La3Ru2Al3 in No. 12 by r2SCAN -> electronic DOS in a window of about ±0.2 eV centered on the Fermi energy 0.536 states/eV per atom
Au2CdSiS4 in No. 31 by PET-OMat-S (machine-learned potential) -> min. optical phonon freq. at Γ (imag. as negative) 26.77 cm-1